Calculated properties

r2SCAN with a full core hole predicts that an O atom (neighbours In at 2.11 Å (which has 6 O), In at 2.13 Å (6 O), In at 2.20 Å (5 O), In at 2.35 Å (6 O); 2.3 Å from the defect) at an O vacancy (charge +2; the missing O was bonded to 4 In; nearest metals In at 2.1 Å, In at 2.3 Å, In at 2.6 Å, In at 2.7 Å and In at 3.3 Å) in amorphous In2O3 (1 eV broadening, energy scale calibrated to ZnO's measured peak) (remark: not checked against measurements; a learned potential made the glass) has a σ_peak (O K-edge absorption, 1st of 4 peaks) of 1.16 Mb, a σ_abs at O K-edge peak 2 of 4 of 0.62 Mb, an O K-edge NEXAFS cross section at the 3rd of 4 maxima of 0.69 Mb and an O K-edge XAS peak cross-section (peak 4 of 4) of 0.44 Mb.